Computed values

| Compound | Symmetry | Method | Remark | Result | experiment |
|---|---|---|---|---|---|
| Mo$_{4}$RhB$_{4}$ | C2/m, no. 12 | DFT-r2SCAN | - | density 9.08 g/cm^3; energy above the convex hull of competing phases 29 meV/atom; cohesive energy 6.32 eV/atom; density of states at the Fermi level 0.49 per eV per atom | - |
| Sr5Ru3 | P-3 | DFT-r2SCAN | the magnetic order is undecided | net spin moment 0.1 Bohr magnetons per atom | - |
| Nb$_{5}$B$_{3}$ | Cmcm, no. 63 | DFT-r2SCAN | - | mean atomic volume 13 Å3/atom | - |
| La$_{3}$Ag$_{3}$Al$_{2}$ | Pmm2, no. 25 | DFT-r2SCAN | - | formation energy -0.4 eV/atom | - |
| BaSr2Mn4Hg2As4 | I4/mmm | DFT-r2SCAN | - | incompressibility 45 GPa | - |
| MgCo$_{3}$Zn$_{2}$ | P4/mmm, no. 123 | DFT-r2SCAN | - | largest atomic magnetic moment 2.19 Bohr magnetons; magnetisation μ$_{0M}$ 0.00 T; magnitude of the spin polarization at the Fermi level 0.00 %; energetic preference for ferromagnetism over the lowest-lying alternative ordering -4 meV per magnetic atom | - |
| KCu$_{4}$AsTe | R3m, no. 160 | HSE06+D3 | - | mean atomic volume 18 Å3/atom | - |
| TiFeSi | Pnma, no. 62 | DFT-r2SCAN | - | energetic preference for ferromagnetism over the lowest-lying alternative ordering 22.6 meV per magnetic atom | - |
| Bi4IrO9 | P1 | DFT-r2SCAN | - | density 9.39 g/cm^3; energy above the convex hull of competing phases 52 meV/atom; cohesive energy 4.09 eV/atom | - |
| KCr$_{3}$O$_{8}$ | P2$_{1}$/c, no. 14 | r²SCAN+U | - | theoretical lowest direct bandgap 1.99 eV | - |
| Zr$_{3}$O (20-23) surface | P6$_{2}$22, no. 180 | DFT-r2SCAN | - | surface formation energy 1.9 J/m² | - |
| CuFeSi2N4 | Pc | DFT-HSE06 | - | theoretical E$_{g}$ 2.0 eV | - |
| NaBeSb | P4/nmm, no. 129 | DFT-r2SCAN | - | density 3.99 g/cm^3; cohesive energy 2.73 eV/atom | NaBeSb (Ni2In type, P63/mmc): density 3.71 g/cm³ (directly measured density) |
| MgHfF$_{6}$ (100) surface | Fm-3m, no. 225 | DFT-r2SCAN | may be polar | surface formation energy 2.1 J/m² | - |
| Ni$_{3}$IrO$_{6}$ | R3, no. 146 | DFT-r2SCAN | - | incompressibility 192 GPa | - |
| BiZn$_{2}$Mn$_{2}$AlTe$_{4}$ | R3m, no. 160 | r²SCAN+rVV10 | - | largest atomic magnetic moment 4.33 Bohr magnetons; magnetisation μ$_{0M}$ 0.00 T; energetic preference for ferromagnetism over the lowest-lying alternative ordering -90 meV per magnetic atom | - |